At the PBE level, Mg<sub>2</sub>PtSi(10-10) [P6<sub>3</sub>/mmc] (t<sub>film</sub> = 7.4 Å) (remark: doubtful: it includes the strain energy of another functional's geometry) shows a surface energy σ of 1.4 J m-2.
According to PET-OMat-S+D3(BJ) (machine-learned potential), InGa<sub>3</sub>Al<sub>2</sub>N<sub>6</sub> [Cm] has a formation enthalpy of -0.8 eV atom⁻¹.